DFT results

compound & symmetry & case & method & result & observed \\
\hline
tetragonal Nb$_{3}$F$_{7}$ & I4/mmm, tetragonal & - & r2SCAN+rVV10 & net magnetic moment μ 0.00 μB/atom & - \\
trigonal Hf$_{16}$Ta$_{2}$CdGa$_{4}$C$_{12}$Bi$_{4}$ & P$\bar{3}$m1, trigonal & - & r2SCAN+rVV10 & net magnetic moment μ 0.00 μB/atom & - \\
Al3SbTe3 & Cm & - & DFT-HSE06 & calculated band gap 1.55 eV & - \\
hexagonal K$_{4}$Mo$_{14}$N$_{21}$ & P$\bar{6}$, hexagonal & (0001) slab & DFT-r2SCAN & surface energy γ 0.66 J/m^2 & - \\
Mn2Pd5Al & Pbam & - & DFT-r2SCAN & incompressibility 159 GPa & - \\
CaNd2Os3Si9 & Cmmm & neutral Nd vacancy, Nd-rich & DFT-r2SCAN & E$_{f}$ 4.50 eV & - \\
wurtzite SiC & - & - & r2SCAN+rVV10 & calculated band gap 2.61 eV & band gap = 3.3 eV (2H) \\
orthorhombic Cs$_{3}$SbS$_{4}$ & Pnma, orthorhombic & (111) slab & r2SCAN+rVV10 & surface energy γ 0.27 J/m^2 & - \\
trigonal HfTi$_{2}$Sn$_{3}$B$_{2}$O$_{9}$N$_{2}$ & P312, trigonal & (0001) slab & DFT-r2SCAN & surface energy γ 0.02 J/m^2 & - \\
hexagonal Hf$_{7}$Ti$_{2}$Ge$_{2}$N$_{8}$ & P$\bar{6}$m2, hexagonal & (0001) slab & DFT-r2SCAN & work function Φ 5.59 eV & - \\
SrCaAgIO6 & Pc & - & DFT-HSE06 & calculated min. direct gap 2.84 eV; calculated band-gap energy (incl. SOC) 2.82 eV; theoretical density 5.47 g cm⁻³; energy relative to competing phases 2 meV/atom & - \\
Be6CdH12 & R-3 & (40-41) surface, against: Si & HSE06, as a correction to r2SCAN+rVV10 & HSE06 ionisation potential (IP) 5.29 eV; electron affinity χ calculated with HSE06 2.06 eV & - \\
orthorhombic InCl & Cmcm, orthorhombic & - & r2SCAN+rVV10 & elastic shear modulus 9 GPa; Young's modulus of elasticity 23 GPa & - \\
tetragonal HfCo$_{2}$B$_{2}$ & I4/mmm, tetragonal & dilute limit of Cu doping & DFT-r2SCAN & solution energy of Cu relative to its pure element 0.96 eV; Cu solution enthalpy at saturation 0.96 eV; ΔV per Cu atom 1.1 Å^3; excess of the dissolution enthalpy at saturation over its element-referenced value 0.00 eV & - \\
NaLa3O5 & R-3m & - & DFT-r2SCAN & formation enthalpy -3.30 eV per atom & - \\
cubic YBe$_{2}$F$_{7}$ & Pa$\bar{3}$, cubic & - & DFT-PBEsol & theoretical density 2.39 g cm⁻³ & - \\